{"compound": "O at an interstitial site in amorphous InGaZnO4 formed by cooling at 3 K/ps", "system": "at a site where it rests at charge 0 as a peroxide ion, with O bonded to Ga at 2.04 Å, Zn at 2.13 Å, In at 2.27 Å, and O bonded to In at 2.16 Å, In at 2.20 Å", "method": "r²SCAN", "remark": "a learned potential made the glass; not checked against measurements, and a related check on crystals missed; the RPA puts such levels lower in energy; one site in one model; includes a lasting rearrangement of the glass", "transition level below conduction band (0/-2) [eV]": 0.63}
{"compound": "intermediate in the aqueous cleavage of the Si-O bond of SiH2(SiH3)-OH (a cluster model of silicon) by HF with H3O⁺", "system": "3 further explicit waters, etchant at 1 mol/L, its parts already together, associative path; at this point: adduct", "method": "ωB97M-V/SMD//B3LYP-D4", "Si-O Wiberg bond order (bond to the leaving group)": 0.21, "intrinsic atomic orbital charge on the central Si [e]": 0.88, "intrinsic atomic orbital charge on the leaving O [e]": -0.74, "Si-F Wiberg bond order (new bond)": 0.49}
{"compound": "Os(0001) substrate with a pseudomorphic Rh coating", "system": "3 monolayers", "method": "r²SCAN+rVV10", "work function [eV]": 5.15, "shortest distance from the first layer to substrate Os [Å]": 2.67, "Bader charge per atom of the first layer [e]": -0.04, "magnitude of the top layer's Hirshfeld spin moment per atom [μB]": 0.59, "top layer's d-band centre relative to the Fermi level [eV]": -1.84}
{"compound": "initially bare bixbyite In2O3(111), after adsorbing 1.7 HF per nm²", "system": "1.78 nm² cell", "method": "rev-vdW-DF2//r²SCAN+rVV10", "shift of the vacuum level from the unmodified surface (against the potential deep in the slab) [eV]": -0.32}
{"compound": "near-interfacial H_i defect in an a-Al2O3/a-SiO2 stack", "system": "3.6 Å into the amorphous SiO2 from interface 2, bonded to 1 O at charge +1, bonded to 1 Si at charge -1, Fermi level at the VBM of amorphous Al2O3, against H2 molecules", "method": "HISS", "remark": "one site in one model; a lower state of another sort isn't counted; not checked against measurements", "formation energy (charge 0) [eV]": 2.27}
{"compound": "free pair of neutral potassium and vanadium atoms", "system": "lowest electronic state found, spin-unrestricted", "method": "scalar-relativistic r²SCAN", "net number of unpaired spins (0.2 Å apart)": 0.00, "net number of unpaired spins (0.25 Å apart)": 2, "net number of unpaired spins (0.3 Å apart)": 2, "net number of unpaired spins (0.35 Å apart)": 2, "net number of unpaired spins (0.4 Å apart)": 0.00, "net number of unpaired spins (0.45 Å apart)": 0.00}
{"compound": "SiGe cluster model SiH(GeH3)F-H undergoing Si-H oxidation by aqueous HO2⁻", "system": "3 further explicit waters, etchant at 1 mol/L, multistep oxidation", "method": "ωB97M-V/SMD//B3LYP-D4", "remark": "this method missed its lab check; probably too high, as this functional overestimates saddles with a long O-O bond", "Gibbs energy of the second transition state relative to the separated reactants (H-O forms, Si-H breaks, O-O breaks and H transfer, 25 °C) [kJ/mol]": 38.0}
{"compound": "La on Hf's site in a stack of monoclinic HfO2(010) between Pt(111) electrodes", "system": "2.3 Å from the electrode's outer plane at interface 1, at a site bonded to 7 O, 9.4×10¹³ per cm²", "method": "r²SCAN", "remark": "one site in one model; includes another atom's leaving its site", "number of Bader electrons that the electrode gains from the defect": -0.53, "length of the La atom's shortest bond, to O [Å]": 2.29, "Bader charge of the La atom [e]": 2.04}
{"compound": "half-Heusler MgNiBi", "space_group": "F-43m, no. 216", "method": "r²SCAN + Boltzmann transport with electron-phonon scattering", "remark": "this method missed its lab check on Hall coefficients for a constant mean free path", "ordinary weak-field Hall coefficient at 295 K (negative if electron-like) [×10⁻¹⁰ m³/C]": 1.87, "phonon-limited Hall mobility at 295 K [cm²/(V s)]": 19}
{"compound": "TiO2 in the rutile structure with Ga on 2 of the Ti sites and 1 O site left vacant in 8 formula units", "system": "lowest arrangement found, (101) film clamped to the lattice of RuO2, space group P1", "method": "r²SCAN+rVV10", "remark": "not checked against measurements; for one orientation of the dopants", "strain energy relative to the stress-free cell [meV per formula unit]": 13.0, "mean in-plane stress (positive if tensile) [GPa]": -4.4, "strain imposed on the film's plane through the basal lattice constant (positive if tensile) [%]": -2.50, "strain imposed on the film's plane through lattice constant c (positive if tensile) [%]": 4.45}
{"compound": "monoclinic Pt5Bi8I3", "space_group": "C2/m, no. 12", "system": "r2SCAN structure, axes b < c < a", "method": "LAK", "remark": "without dispersion, so weakly bound layers or chains may lie too far apart", "product ρλ of resistivity and mean free path (constant mean free path, from the conductivity's mean over directions) [×10⁻¹⁶ Ω m²]": 52.2}
{"compound": "alpha-quartz SiO2", "space_group": "P3221", "system": "B on Si's site next to Mg on Si's site, charge -1, C1 symmetry, local vibrational mode: the 3rd highest of 4, in a phonon gap", "method": "r²SCAN", "remark": "its lab check passed, but had no case like this", "isotope shift of the harmonic wavenumber (¹⁰B in place of ¹¹B at the defect's B) [cm-1]": 7.4}
{"compound": "imidazole adsorbed on bare θ-TaN(0001), ending in Ta", "system": "coverage 1.12 per nm², intact", "method": "rev-vdW-DF2", "remark": "the same calculation in r2SCAN+rVV10 missed its lab check; the surface is metastable, as it has a lower form", "adsorption energy (negative if bound) [eV]": -3.22}
{"compound": "tetragonal (P4mm) PbTiO3(001) sandwiched between SrO-terminated SrIrO3(001) electrodes under short-circuit conditions", "system": "17 cation planes thick, ending in TiO2, cubic perovskite SrIrO3 strained to fit the film, abrupt single-domain model", "method": "r²SCAN+rVV10", "remark": "not checked against measurements; carriers spilled into the film in r2SCAN+rVV10, so barriers and fields reflect a pinned band edge, not the interface", "out-of-plane polarization in the film's middle as a share of the bulk's [%]": 60}
{"compound": "FE Hf0.5Zr0.5O2(001) (Pca2_1) between Si-terminated CoSi2(001) plates with no voltage across them", "system": "8 cation planes thick, ordered alloy, fluorite-type CoSi2 strained to fit the film, abrupt single-domain model, polarization counted from cubic fluorite, with 1 O removed for each outermost cation at its top interface, polarized toward the top interface, at the interface that the polarization points away from", "method": "r²SCAN+rVV10", "remark": "not checked against measurements; the electrode is strained by up to 5.1%", "areal density of contacts from the film's O to the electrode's Si [per nm²]": 7.6, "shortest length of contacts from the film's O to the electrode's Si [Å]": 1.68, "mean length of contacts from the film's O to the electrode's Si [Å]": 1.68, "areal density of contacts from the film's Zr to the electrode's Si [per nm²]": 11.4, "shortest length of contacts from the film's Zr to the electrode's Si [Å]": 3.11, "mean length of contacts from the film's Zr to the electrode's Si [Å]": 3.28}
{"compound": "F-exchanged OH,H-co-terminated Si(100)-(2×1) (one OH and one H per dimer, every OH on the same side of the row) with 1.7 OH per nm² converted to F", "system": "1.18 nm² cell", "method": "r²SCAN+rVV10", "remark": "from a provisional projection", "mean F-Si ICOHP (added F bonded to 1 Si) [eV]": -7.90, "mean F-Si bond order ICOBI (added F bonded to 1 Si)": 0.64}